{"compound": "ordered CdS0.25Se0.25Te0.5", "space_group": "No. 160", "system": "+4.5% equibiaxial strain in (0001)", "method": "LDA", "remark": "doubtful: the gap is so narrow that the bands may be crossed or inverted", "calculated VBM–CBM gap [eV]": 0.12}
{"compound": "TiGe3O8", "space_group": "C2/m", "system": "+2% biaxial strain in the (010) plane", "method": "PBEsol", "hole conductivity effective mass (directional harmonic mean) [mₑ]": 1.554, "strain energy per atom [meV atom⁻¹]": 7.769, "average of the two in-plane principal stresses (tension taken as positive) [GPa]": 6.571}
{"compound": "SnCaO2", "space_group": "No. 99", "method": "rev-vdW-DF2", "E_f [eV atom⁻¹]": -2.15}
{"compound": "InLiTe2", "space_group": "No. 227", "method": "PBEsol", "remark": "doubtful", "DOS within ~0.4 eV of E_F [states/eV per atom]": 0.254}
{"compound": "WP2", "space_group": "No. 205", "method": "PBE", "DOS within ~0.4 eV of E_F [states/eV per atom]": 1.295, "relative energy vs. the C2/m polymorph [meV atom⁻¹]": 748.2}
{"compound": "ordered Ge2.5Sn0.5N4", "space_group": "No. 6", "method": "PET-OMat-S (machine-learned potential)", "atomic volume [Å³/atom]": 13.4}
{"compound": "delta-MoN", "space_group": "No. 186", "system": "+1.5% equibiaxial strain in (0001)", "method": "PBE", "DOS within ~0.4 eV of E_F [states/eV per atom]": 0.395, "strain energy per atom [meV atom⁻¹]": 7.735, "average of the two in-plane principal stresses (tension taken as positive) [GPa]": 8.324}
{"compound": "RuNb4VN6", "space_group": "P3m1", "method": "MACE-MPA-0 (machine-learned potential)", "softest optical mode frequency at q = 0 (negative if unstable) [1/cm]": -59.53}